DFT-LDA run on magnesium germanide (Mg2Ge) [No. 157] finished: DOS within ~0.4 eV of EF = 0.241 states/eV per atom
MEAM (force field) run on Pt5Al [No. 189], (10-10) face, slab thickness = 4.1 Å finished: E_surf = 2.15 J/m2
PET-OMAD-S (machine-learned potential) run on Ti4MoIr5 [No. 123] finished: B0 = 245 GPa
r2SCAN meta-GGA run on NbIr [P4/mmm], Na substituting for Nb, 1 in 16 finished: lattice parameter along the a axis = 2.873 Å, c-axis lattice parameter = 3.839 Å, doped-site bond distance d_avg, averaged over the 12 nearest neighbours = 2.844 Å, volumetric strain based on volume per atom = 0.026 %
HSEsol run on Zn3S2Te [Imm2], (100) surface, 9.9 Å film finished: calculated min. direct gap = 3.035 eV
r2SCAN+rVV10 run on BeCN2 [I-4m2], (100) surface, 11.8 Å film finished: IP = 6.30 eV
SevenNet-0+D3(BJ) (machine-learned potential) run on Mg2PbF6 [No. 162] finished: B0 = 57 GPa
r2SCAN+rVV10 run on La2Ni9Si [No. 65], neutral La vacancy (VLa), 36 atoms/cell finished: DOS within ~0.4 eV of EF = 1.037 states/eV per atom
DFT (PBEsol) run on Y2Ni2O7 [No. 227], neutral native O interstitial (O_{i}), 44-atom host supercell, chemical potentials taken from the elemental phases finished: E_form = 1.72 eV
MEAM (force field) run on MnFe3Ni2 [No. 12], (0 0 1) face, slab thickness = 10.4 Å finished: E_surf = 2.07 J/m2
vdW-DF-cx run on hexagonal YH3O3 [P63/m], Ba substituting for Y, 1 in 4 (remark: doubtful: the moment doesn't fit the electron count, so bands are partly filled on this k-mesh) finished: calculated largest energy gap near the Fermi level = 3.819 eV, calculated HOMO-LUMO gap = 0.000 eV
HSEsol run on BaMg6Al2 [No. 123] finished: B0 = 39 GPa